{"formula": "Fe2Ga3", "sg": "P-3m1", "case": "(11-20) surface, ending in Fe2Ga3 over Fe2Ga3", "xc": "r2SCAN meta-GGA", "work function Φ [eV]": 4.62}